DFT results

With DFT-HSE06, we obtain for the C_{Ge} defect in Ge4SeS3 [#2] (chemically ordered alloy, 2i lattice site, coordination shell of 2 S and 1 Se with mean radius 2.47 Å) a shortest C–S separation, defect charge -1 of 1.71 Å, a C displacement from the ideal lattice site, charge state -1 of 1.49 Å, a shortest C–S separation, defect charge -2 of 1.72 Å and a C displacement from the ideal lattice site, charge state -2 of 1.35 Å.
With DFT-r2SCAN, we obtain for the C_{Zn} defect in Zn4SeS3 [#215] (ordered alloy) a shortest C–S separation, defect charge +1 of 1.78 Å, a C displacement from the ideal lattice site, charge state +1 of 0.65 Å, a shortest C–S separation, defect charge 0 of 1.55 Å, a C displacement from the ideal lattice site, charge state 0 of 2.45 Å, a shortest C–S separation, defect charge -1 of 1.59 Å and a C displacement from the ideal lattice site, charge state -1 of 2.66 Å.